Simulation summary

Sc3SbIn2F14 (space group Imm2), at 10 gigapascals by r²SCAN -> volume per atom 13.7 Å3/atom
AuScPbSe3 (space group P2_1/m) by PBEsol -> ΔEf -0.85 eV/atom
CuC2N3 (space group Cmcm) by PBEsol+D3(BJ) -> electron effective mass 0.33 mₑ
Hf2Si5C7 (space group R3m) by PBEsol -> hole effective mass (harmonic mean over directions) 0.709 mₑ